Crystal & Symmetry & Functional & Maximum Pockels coefficient r$_{max}$ [pm/V] & Largest EO figure of merit n³r [pm/V] & Largest n³r divided by the dielectric constant along the field [pm/V] \\
\hline
CsNdP$_{4}$O$_{12}$ (cesium neodymium tetraphosphate) & P2$_{1}$, monoclinic & DFT (r2SCAN) & 1.36 & 5.17 & 0.77 \\